{"formula": "Ga6P3As2Sb", "sg": "#8", "case": "+2% isotropic strain within the (010) plane", "xc": "BLYP+D3", "ΔE vs. the undeformed cell [meV per atom]": 8.134, "average in-plane stress (tensile positive) [GPa]": 2.655}
{"formula": "Zn3HgS3Te", "sg": "#8", "case": "uniaxially strained by +1.5% along [001], zero transverse strain", "xc": "HSE06+D3(BJ)-ATM", "remark": "doubtful: it includes the strain energy of another functional's geometry", "ΔE vs. the undeformed cell [meV per atom]": 2.210}
{"formula": "SnPbO2", "sg": "#99", "case": "uniaxially strained by +1.5% along [110], zero transverse strain", "xc": "LDA", "ΔE vs. the undeformed cell [meV per atom]": 1.969, "uniaxial stress (tension positive) [GPa]": 2.325}
{"formula": "MoNbSe4", "case": "two-dimensional crystal, biaxial strain ε∥ = +1.5%", "xc": "MACE-MPA-0 (machine-learned potential)", "ΔE vs. the undeformed cell [meV per atom]": 4.320, "average in-plane stress (tensile positive) [N/m]": 1.379}
{"formula": "Ir3Ni3Cd8", "sg": "C2/m", "case": "+2.4% biaxial strain in the (010) plane, other dimensions held", "xc": "PBE", "remark": "doubtful", "ΔE vs. the undeformed cell [meV per atom]": 12.02}
{"formula": "Ti3Hf2N5", "sg": "#139", "case": "under uniaxial strain of +2.25% in the [100] direction", "xc": "PET-MAD-S 1.6 (machine-learned potential)", "ΔE vs. the undeformed cell [meV per atom]": 5.132, "uniaxial stress (tension positive) [GPa]": 6.905}
{"formula": "MgHgS2", "sg": "R3m", "case": "-1.5% biaxial strain in the (0001) plane", "xc": "LDA", "ΔE vs. the undeformed cell [meV per atom]": 3.589, "average in-plane stress (tensile positive) [GPa]": -1.547}
{"formula": "CrNbN2", "sg": "#123", "case": "uniaxially strained by +3% along [100], zero transverse strain", "xc": "PBEsol", "remark": "doubtful", "ΔE vs. the undeformed cell [meV per atom]": 12.59}
{"formula": "In2SbBi", "sg": "#99", "case": "+0.75% isotropic strain within the (001) plane", "xc": "PBE+D3(BJ)", "ΔE vs. the undeformed cell [meV per atom]": 0.762, "average in-plane stress (tensile positive) [GPa]": 0.462}
{"formula": "InB2N3", "case": "two-dimensional crystal, uniaxial strain εyy = +3%, y in-plane and ⊥ shortest lattice vector", "xc": "PET-OMAD-S (machine-learned potential)", "ΔE vs. the undeformed cell [meV per atom]": 16.24, "in-plane uniaxial stress (+ tensile, − compressive) [N/m]": 4.932}
{"formula": "TiHfSr2O6", "sg": "#38", "case": "+1% isotropic strain within the (001) plane", "xc": "SevenNet-0 (machine-learned potential)", "ΔE vs. the undeformed cell [meV per atom]": 2.446, "average in-plane stress (tensile positive) [GPa]": 2.871}
{"formula": "Zn2CdO3", "sg": "#156", "case": "-2% isotropic strain within the (0001) plane", "xc": "PBE", "ΔE vs. the undeformed cell [meV per atom]": 5.823, "average in-plane stress (tensile positive) [GPa]": -3.326}
{"formula": "AlLaO3", "sg": "#74", "case": "+2.4% isotropic strain within the (001) plane", "xc": "MACE-MPA-0+D3(BJ) (machine-learned potential)", "ΔE vs. the undeformed cell [meV per atom]": 15.60, "average in-plane stress (tensile positive) [GPa]": 9.134}
{"formula": "cubic CdF2", "case": "-2.4% isotropic strain within the (001) plane", "xc": "WC", "remark": "doubtful: it includes the strain energy of another functional's geometry", "ΔE vs. the undeformed cell [meV per atom]": 9.273}
{"formula": "Zr2AlN", "sg": "P63/mmc", "case": "+1% biaxial strain in the (0001) plane", "xc": "PET-MAD-S 1.6 (machine-learned potential)", "ΔE vs. the undeformed cell [meV per atom]": 2.938, "average in-plane stress (tensile positive) [GPa]": 2.788}
{"formula": "rhombohedral SbI3", "sg": "R-3", "case": "+1% biaxial strain in the (0001) plane", "xc": "PBE+D3(BJ)", "ΔE vs. the undeformed cell [meV per atom]": 0.703, "average in-plane stress (tensile positive) [GPa]": 0.295}
{"formula": "CoMnV2As2", "sg": "#160", "case": "-4.5% isotropic strain within the (11-20) plane", "xc": "PBE", "ΔE vs. the undeformed cell [meV per atom]": 64.55, "average in-plane stress (tensile positive) [GPa]": -17.77}
{"formula": "Nb3TaO8", "sg": "#65", "case": "shear strain of +3.6% between the [010] and [100] directions", "xc": "PET-OMAD-S (machine-learned potential)", "ΔE vs. the undeformed cell [meV per atom]": 1.826, "shear stress σs [GPa]": 1.292}
{"formula": "FeBi2ScO6", "sg": "#146", "case": "+0.5% isotropic strain within the (0001) plane", "xc": "CHGNet 0.3.0 (machine-learned potential)", "ΔE vs. the undeformed cell [meV per atom]": 0.427, "average in-plane stress (tensile positive) [GPa]": 1.003}
{"formula": "Sc2Ge2Te5", "sg": "#164", "case": "+3% isotropic strain within the (0001) plane", "xc": "rev-vdW-DF2", "ΔE vs. the undeformed cell [meV per atom]": 12.67, "average in-plane stress (tensile positive) [GPa]": 2.295}
{"formula": "Pt2Pd4GeSi2", "sg": "Amm2", "case": "+0.8% uniaxial strain along [001]", "xc": "SevenNet-l3i5 (machine-learned potential)", "ΔE vs. the undeformed cell [meV per atom]": 0.210, "uniaxial stress (tension positive) [GPa]": 0.558}
{"formula": "GaAl4P5", "sg": "Imm2", "case": "+0.5% uniaxial strain along [010]", "xc": "GFN1-xTB (tight binding)", "ΔE vs. the undeformed cell [meV per atom]": 0.170, "uniaxial stress (tension positive) [GPa]": 0.495}
{"formula": "Ge3SiO8", "sg": "#10", "case": "under uniaxial strain of -1.6% in the [001] direction", "xc": "PBE", "ΔE vs. the undeformed cell [meV per atom]": 1.621, "uniaxial stress (tension positive) [GPa]": -3.236}
{"formula": "cubic BiRb3", "case": "under uniaxial strain of +0.8% in the [110] direction", "xc": "r2SCAN", "ΔE vs. the undeformed cell [meV per atom]": 0.123, "uniaxial stress (tension positive) [GPa]": 0.112}